compound, space group, case, functional, remark, result, experimental value
(411)-oriented In4K3Pt4 surface, I-43m, -, DFT-r2SCAN, -, surface energy 0.64 J/m2, -
Li2O9Zr4, P-3c1, -, DFT-HSE06, -, magnetic moment 0.00 μB/atom, -
La4N4Zr, R-3m, -, DFT-r2SCAN, -, density 6.82 g/cm³; energy above competing phases 59 meV/atom; cohesive energy 5.92 eV/atom; states at Fermi level 0.51 per eV per atom, -
monoclinic Cu2S3Si, Cc, neutral vacant copper site (Va_Cu), DFT-r2SCAN, -, change of the net moment by a vacancy 0.00 μB, -
(110)-oriented EuInN surface, P4/nmm, -, DFT-r2SCAN, -, work function 2.97 eV, -
O6Si2Ti, C2, -, DFT-r2SCAN, -, theoretical least direct gap 4.86 eV, -
CTiV, Pnma, -, DFT-r2SCAN, -, shear modulus 126 GPa; Young's modulus 310 GPa, -
ordered Mg0.5Hg0.5S, P-4m2, neutral vacant sulfur site (Va_S), DFT-HSE06, -, change of the net moment by a vacancy 0.00 μB, -
AsSiZr4, P4/mcc, -, DFT-r2SCAN, -, formation energy -0.93 eV/atom, -
BHf, R-3m, -, DFT-r2SCAN, -, density 11.90 g/cm³; energy above competing phases 28 meV/atom; cohesive energy 7.05 eV/atom; states at Fermi level 0.30 per eV per atom, "BHf (cubic, Fm-3m): density = 12.8 g/cm³"
Pm4Te3Tl, Cmmm, -, r2SCAN+rVV10, -, volume 31.3 Å³/atom, -
O8SnTi3, P2/m, -, DFT-r2SCAN, -, formation energy -2.94 eV/atom, -
K3As2Te4, C2/c, (021) surface, DFT-r2SCAN, -, surface energy 0.17 J/m2, -
Li2N2Zr, P-3m1, -, DFT-HSE06, -, theoretical band gap 2.77 eV, -
FPt18Sb24Sn12, P1, treated as non-magnetic, DFT-r2SCAN, -, density 10.14 g/cm³; cohesive energy 4.22 eV/atom; states at Fermi level 0.24 per eV per atom, -
(110)-oriented NbO4Ru surface, I41md, -, r2SCAN+rVV10, -, surface energy 1.65 J/m2, -
(001)-oriented BW2 surface, I4/mcm, -, PET-MAD, -, "adsorption energy of whole CO by a learned potential, which relaxed the structures -2.58 eV", -
Ta5W4, I4/mmm, (301) surface, DFT-r2SCAN, -, work function 4.83 eV, -
CaBiSe2F, P4/nmm, interstitial H, "the study of a defect (r2SCAN+rVV10, against HSE06's band edges)", -, "defect's formation energy in mid-gap, under the growth that favours it 0.88 eV", -
In7AlSe20, Cm, -, r2SCAN+rVV10, -, density 5.22 g/cm³; energy above competing phases 51 meV/atom; cohesive energy 3.19 eV/atom, -
LaO4Sr, Cm, -, r2SCAN+rVV10, -, density 4.94 g/cm³; energy above competing phases 103 meV/atom; cohesive energy 5.51 eV/atom, -
(211)-oriented GeIn2Te surface, I-42d, -, DFT-r2SCAN, -, surface energy 0.50 J/m2, -
HfMn6Si6, P6/mmm, -, DFT-r2SCAN, -, formation energy -0.43 eV/atom, -
ordered Sr0.2Ca0.8O, R-3m, -, DFT-r2SCAN, -, density 3.77 g/cm³; energy above competing phases 18 meV/atom; cohesive energy 5.59 eV/atom, -
LaPd3Se4, Pm-3n, (221) surface, DFT-r2SCAN, -, surface energy 0.73 J/m2, -
Sc7CrB16, P6/mmm, -, DFT-r2SCAN, the magnetic order is undecided, largest atomic moment 1.78 μB; magnetisation 0.06 T; size of the spin polarisation at Fermi level 12 %; lead of parallel spins over the best other order -8 meV per magnetic atom, -
monoclinic Ba2BiO6Ta, -, -, r2SCAN+rVV10, -, density 8.09 g/cm³; energy above competing phases 6 meV/atom; cohesive energy 6.08 eV/atom, -
VRh, Cmmm, -, DFT-r2SCAN, -, density 9.50 g/cm³; energy above competing phases -43 meV/atom; cohesive energy 5.48 eV/atom; states at Fermi level 0.45 per eV per atom, -
Gd2O7Ti2, Fd-3m, -, DFT-HSE06, -, magnetic moment 0.00 μB/atom, -
Au5Pd7, P-4m2, -, DFT-r2SCAN, the magnetic order is undecided, largest atomic moment 0.19 μB; magnetisation 0.05 T; size of the spin polarisation at Fermi level 34 %; lead of parallel spins over the best other order 0.0 meV per magnetic atom, -
B3Nb2, Cmcm, -, DFT-r2SCAN, -, density 7.18 g/cm³; energy above competing phases -7 meV/atom; cohesive energy 7.08 eV/atom; states at Fermi level 0.27 per eV per atom, -
Al8Ca3O16Pt, Cm, -, DFT-r2SCAN, -, volume 10.4 Å³/atom, -